Simulation summary

formula & space group & case & functional & remark & result \\
\hline
ZnIrLi2 & No. 216 & - & PBEsol & - & mean nearest-neighbour (NN) spacing 2.569 angstrom; lattice constant a 5.934 angstrom; Zn-site bond length averaged over the 8 nearest neighbours 2.569 angstrom \\
Nb3P & I-42m & on the lattice of Mo3P & PBEsol & - & mean nearest-neighbour (NN) spacing 2.465 angstrom; mean first-shell distance at the Nb site 2.835 angstrom \\
cadmium monoantimonide (CdSb) & No. 123 & on the lattice of InSb & r2SCAN & - & mean nearest-neighbour (NN) spacing 3.026 angstrom; Cd-site bond length averaged over the 6 nearest neighbours 3.055 angstrom \\
akimotoite (MgSiO3) & R-3 & +2% uniaxial strain along [0001], other dimensions held & PBEsol & - & mean nearest-neighbour (NN) spacing 1.825 angstrom; min. Si–1NN distance 1.779 angstrom; longest center-to-vertex distance in the Si coordination polyhedron 1.833 angstrom \\
NiPdGe2 & No. 31 & +1.8% shear strain between [100] and [001] & PBEsol & - & mean nearest-neighbour (NN) spacing 2.402 angstrom; min. Pd–1NN distance 2.398 angstrom; longest center-to-vertex distance in the Pd coordination polyhedron 2.906 angstrom \\
CdSn3O4 & No. 8 & on the lattice of Sn3GeO4 & rev-vdW-DF2 & - & mean nearest-neighbour (NN) spacing 2.203 angstrom; Cd-site bond length averaged over the 2 nearest neighbours 2.305 angstrom \\
Ti2GeO2 & - & two-dimensional structure, on the lattice of V2GeO2 & PBEsol & - & mean nearest-neighbour (NN) spacing 1.968 angstrom; thickness excluding van der Waals radii 6.469 angstrom; Ti-site bond length averaged over the 2 nearest neighbours 1.786 angstrom \\
MoNbN2 & No. 164 & -3% uniaxial strain along [0001], other dimensions held & PBE & - & mean nearest-neighbour (NN) spacing 2.169 angstrom; min. Nb–1NN distance 2.190 angstrom; longest center-to-vertex distance in the Nb coordination polyhedron 2.190 angstrom \\
Al6Cu2AgCo & No. 156 & +2.25% shear strain between [1-100] and [11-20] & PBEsol & - & mean nearest-neighbour (NN) spacing 2.417 angstrom; min. Al–1NN distance 2.348 angstrom; longest center-to-vertex distance in the Al coordination polyhedron 3.098 angstrom \\
B1 lanthanum monoarsenide & - & -1.5% biaxial strain in the (110) plane, other dimensions held & PBE & - & mean nearest-neighbour (NN) spacing 3.051 angstrom; min. La–1NN distance 3.051 angstrom; longest center-to-vertex distance in the La coordination polyhedron 3.074 angstrom \\
GeS & - & sheet, +1% biaxial strain in its plane & PBE & - & mean nearest-neighbour (NN) spacing 2.420 angstrom; thickness excluding van der Waals radii 2.556 angstrom; min. S–1NN distance 2.420 angstrom; longest center-to-vertex distance in the S coordination polyhedron 2.479 angstrom \\
GeSi8C & No. 44 & +3.38% shear strain between [010] and [100] & PBE & - & mean nearest-neighbour (NN) spacing 2.265 angstrom; min. C–1NN distance 2.102 angstrom; longest center-to-vertex distance in the C coordination polyhedron 2.105 angstrom \\
BeZn3S4 & P3m1 & +2% biaxial strain in the (11-20) plane, other dimensions held & r2SCAN & - & mean nearest-neighbour (NN) spacing 2.274 angstrom; min. Be–1NN distance 2.134 angstrom; longest center-to-vertex distance in the Be coordination polyhedron 2.289 angstrom \\
Sn2MgPb2Te5 & No. 99 & on the lattice of Pb2CdSn2Te5 & r2SCAN & - & mean nearest-neighbour (NN) spacing 3.116 angstrom; Mg-site bond length averaged over the 6 nearest neighbours 3.123 angstrom \\
As2FeGaO6 & No. 146 & on the lattice of Sb2FeGaO6 & PBEsol & - & mean nearest-neighbour (NN) spacing 1.856 angstrom; As-site bond length averaged over the 3 nearest neighbours 1.843 angstrom \\
gallium monotelluride (GaTe) & - & two-dimensional structure, -1% biaxial strain in its plane & PBEsol & - & mean nearest-neighbour (NN) spacing 2.540 angstrom; thickness excluding van der Waals radii 5.506 angstrom; min. Ga–1NN distance 2.418 angstrom; longest center-to-vertex distance in the Ga coordination polyhedron 2.671 angstrom \\
AlFeY2O6 & No. 123 & on the lattice of La2FeAlO6 & PBE & - & mean nearest-neighbour (NN) spacing 2.063 angstrom; Y-site bond length averaged over the 12 nearest neighbours 2.709 angstrom \\
hexagonal delafossite CuScO2 & - & +2.4% biaxial strain in the (10-10) plane, other dimensions held & PBEsol & - & mean nearest-neighbour (NN) spacing 1.920 angstrom; min. O–1NN distance 1.851 angstrom; longest center-to-vertex distance in the O coordination polyhedron 1.851 angstrom \\
cobalt thiophosphate (CoPS3) & No. 5 & - & rVV10 & not the ground state; doubtful & mean nearest-neighbour (NN) spacing 2.158 angstrom; lattice parameter c 6.401 angstrom; Co-site bond length averaged over the 6 nearest neighbours 2.356 angstrom \\
ordered Hf0.5Ti0.5SeTe & - & two-dimensional structure, +1% biaxial strain in its plane & PBE & - & mean nearest-neighbour (NN) spacing 2.677 angstrom; thickness excluding van der Waals radii 3.318 angstrom; min. Se–1NN distance 2.583 angstrom; longest center-to-vertex distance in the Se coordination polyhedron 2.653 angstrom \\
ordered InSe0.75S0.25 & No. 156 & - & PBE+D3(BJ) & - & mean nearest-neighbour (NN) spacing 2.630 angstrom; lattice constant a 3.999 angstrom; In-site bond length averaged over the 4 nearest neighbours 2.671 angstrom \\
HfSSe & - & two-dimensional structure & PBEsol & - & mean nearest-neighbour (NN) spacing 2.561 angstrom; thickness excluding van der Waals radii 3.204 angstrom; lattice constant a 3.649 angstrom; unit-cell edge length b 6.311 angstrom; Hf-site bond length averaged over the 6 nearest neighbours 2.590 angstrom \\
AlTa8ZrC6 & No. 187 & +1.6% biaxial strain in the (0001) plane, other dimensions held & PBEsol & - & mean nearest-neighbour (NN) spacing 2.304 angstrom; min. Al–1NN distance 2.890 angstrom; longest center-to-vertex distance in the Al coordination polyhedron 3.162 angstrom \\
Gd2CoGa4Al4 & P4/mmm & +2.4% shear strain between [110] and [001] & PBE & - & mean nearest-neighbour (NN) spacing 2.733 angstrom; min. Co–1NN distance 2.472 angstrom; longest center-to-vertex distance in the Co coordination polyhedron 2.510 angstrom \\
HfWTi2O8 & Pmm2 & +1.5% biaxial strain in the (001) plane, other dimensions held & PBEsol & - & mean nearest-neighbour (NN) spacing 1.894 angstrom; min. Ti–1NN distance 1.800 angstrom; longest center-to-vertex distance in the Ti coordination polyhedron 2.059 angstrom \\
CdLiCsF4 & No. 123 & on the lattice of CsLiCoF4 & r2SCAN & - & mean nearest-neighbour (NN) spacing 2.214 angstrom; Cd-site bond length averaged over the 6 nearest neighbours 2.060 angstrom \\
GeSi2O6 & C2 & +2% biaxial strain in the (001) plane, other dimensions held & PBE & - & mean nearest-neighbour (NN) spacing 1.646 angstrom; min. Ge–1NN distance 1.754 angstrom; longest center-to-vertex distance in the Ge coordination polyhedron 1.755 angstrom \\
Al3PAs2 & No. 44 & on the lattice of Ga3PAs2 & PBE & - & mean nearest-neighbour (NN) spacing 2.423 angstrom; Al-site bond length averaged over the 4 nearest neighbours 2.453 angstrom \\
CrTaC2 & P4/mmm & on the lattice of VTaC2 & PBE & - & mean nearest-neighbour (NN) spacing 2.167 angstrom; Cr-site bond length averaged over the 6 nearest neighbours 2.173 angstrom \\
Pb4MgSe3Te2 & No. 8 & +1.5% shear strain between [100] and [010] & PBE & - & mean nearest-neighbour (NN) spacing 2.933 angstrom; min. Te–1NN distance 3.021 angstrom; longest center-to-vertex distance in the Te coordination polyhedron 3.429 angstrom \\
rock-salt TaC & Fm-3m & -3% biaxial strain in the (001) plane, other dimensions held & PBE & - & mean nearest-neighbour (NN) spacing 2.172 angstrom; min. C–1NN distance 2.172 angstrom; longest center-to-vertex distance in the C coordination polyhedron 2.239 angstrom \\
Bi2ZnTe4 & - & two-dimensional structure, +3.6% biaxial strain in its plane & PBE & - & mean nearest-neighbour (NN) spacing 3.043 angstrom; thickness excluding van der Waals radii 10.41 angstrom; min. Bi–1NN distance 3.084 angstrom; longest center-to-vertex distance in the Bi coordination polyhedron 3.325 angstrom \\